First-principles data

## Heusler Pd<sub>2</sub>ZrAl in Fm-3m
r2SCAN results
formation energy: -0.83 eV per atom

## LiFeSiO<sub>4</sub> in Imma
r2SCAN results
volume: 9.1 Å³ per atom